Simulation summary

Formula  Symmetry  experiment  Theory  Result
Rb₃HgF₆  P2₁/c  -  DFT-r2SCAN  ⟨V_Bader⟩(Rb) 26.6 Å³; ⟨V_Bader⟩(Hg) 15.9 Å³; ⟨V_Bader⟩(F) 17.7 Å³
Ag₆Zn₃F₁₄  P3  -  DFT-r2SCAN  distance to the convex hull 74 meV/atom; atomization energy per atom 3.17 eV/atom; mass density 6.01 g/cm^3
double perovskite NaLa₂IrO₆  -  -  DFT-r2SCAN  n-type DOS effective mass 9.8 m₀; effective density of states in the conduction band at room temperature 7.7e+20 cm^-3; separation between the lowest conduction band and the next one of the same spin 0.00 eV; effective mass (holes) 28 m₀; m_dh* 14 m₀; effective density of states for holes at room temperature 1.3e+21 cm^-3
LaZn₂Al  Amm2  -  DFT-r2SCAN  400–700 nm absorption cross section per volume of a sphere in water in the small-particle limit 12 μm²/μm³; 700–1350 nm absorption cross section per volume of a sphere in water in the small-particle limit 3.7 μm²/μm³
ZrFeAs  I4/mmm  -  DFT-r2SCAN  ε_2 at 3 eV excluding the intraband (Drude) term 13; ε_2 at 5 eV excluding the intraband (Drude) term 9.8
FeCo₄  R3̄m  Fe0.2Co0.8 (alloy): saturation moment per atom = 1.95 μB  r²SCAN with spin–orbit coupling  magnetocrystalline anisotropy coefficient -0.45 MJ/m³; magnetocrystalline anisotropy energy -0.031 meV per magnetic atom; magnetic polarization J (spin only) 2.21 T
CdSbS₂Cl  Pnma  -  DFT-r2SCAN  distance to the convex hull 0.0 meV/atom; atomization energy per atom 2.90 eV/atom; mass density 4.63 g/cm^3; formation energy with SOC -0.731 eV/atom
CaZrGe₂O₇  C2  -  GW (G₀W₀@r²SCAN)  theoretical electronic band gap 6.83 eV